Calculated properties

Formula & Symmetry & Method & Remark & Highest phonon wavenumber at q = 0 (without LO–TO splitting) [cm^-1] \\
\hline
BaCaPt2O6 & Amm2 & r2SCAN & without LO-TO splitting & 673 \\